First-principles data

| crystal | symmetry | case | method | remark | result |
|---|---|---|---|---|---|
| Rb$_2$SnClBr$_5$ | I4mm, No. 107 | - | SCAN+rVV10 | - | calculated smallest direct gap 1.639 eV |
| HoCo₃B₂ | P6/mmm | - | HISS | doubtful | near-Fermi-level density of states (DOS, window half-width ≈ 0.2 eV) 0.699 states/eV per atom; spin polarization near E$_F$ -69.54 % |
| Hf5Fe4Ga | P4/mmm | - | LDA | - | V/N 15.0 Å3/atom |
| In$_2$Al$_5$P$_3$As$_4$ | R3m, No. 160 | at p = 1 GPa | r²SCAN | - | electron effective mass m* 0.33 m₀ |